Crystal	Space group	System	Theory	Remark	Result	experiment
CaCo4LaP4	P4/mmm	-	PBEsol	-	calculated bandgap 0.00 eV	-
(11-20) AgAu2CoIn surface	P3m1	4.3 Å film	HISS	doubtful: the cells may differ in a second way, such as a distortion that only some of them made, so their differences needn't come from the stated change	work function φ 4.20 eV	-
AlLaZn	C2/m	neutral antisite zinc on the aluminum sublattice (Zn_Al), 24-atom cell, from the pure elements	r2SCAN+SOC	doubtful: it includes the strain energy of another functional's geometry	ΔE_f 0.18 eV	-
As3Rb2	Fmmm	neutral copper interstitial (Cu_i), 30-atom cell	r2SCAN	-	max. displacement of host atoms 0.399 Å	-
Rh5Sb4Sr2	Fmmm	germanium-on-antimony substitution (Ge_Sb), 1 in 12	r2SCAN+SOC	doubtful: it includes the strain energy of another functional's geometry	energy of substitution -0.46 eV	-
F7HK2Ti	P2_1/m	sulfur-on-fluorine substitution (S_F) (site 2 of 5), 1 in 28	HSE06	-	calculated largest gap near E_F 2.485 eV; calculated energy gap between occupied and unoccupied states 2.485 eV; total spin magnetic moment of the cell 1 μB	-
alpha-Ge3N4	-	chromium-on-germanium substitution (Cr_Ge) (site 2 of 2), 1 in 12	r2SCAN+rVV10	-	total spin magnetic moment of the cell 2 μB; highest spin moment of any atom 1.632 μB	-
Al2AsBP2	P3m1	silicon-on-arsenic substitution (Si_As) (next to 4 Al), 1 in 8	SCAN+rVV10	doubtful: it includes the strain energy of another functional's geometry	energy of substitution 1.91 eV	-
Hf4NbS10	C2/m	antimony-on-sulfur substitution (Sb_S) (site 3 of 5), 1 in 30	r2SCAN+D3(BJ)-ATM	doubtful: the cells may differ in a second way, such as a distortion that only some of them made, so their differences needn't come from the stated change	D(E) averaged from about 0.4 eV below to about 0.4 eV above E_F 0.147 states/eV per atom	-
ordered W0.2Mo0.8Se2	Cm	2D sheet, 2 layers	optPBE-vdW	-	calculated E_g^dir 1.420 eV	bulk W0.2Mo0.8Se2 (alloy, P63/mmc): smallest direct gap = 1.55 eV (single crystal, 300 K, A exciton transition energy, exciton binding not added, piezoreflectance)
Ti3SnC	P4/mbm	(100) surface, 5.9 Å film	HSE06	-	calculated bandgap 0.00 eV	-
BHf3Ni2Rh3	P-62m	neutral antisite rhodium on the hafnium sublattice (Rh_Hf), 27-atom cell, from the pure elements	SevenNet-l3i5 (machine-learned potential)	-	ΔE_f 1.78 eV	-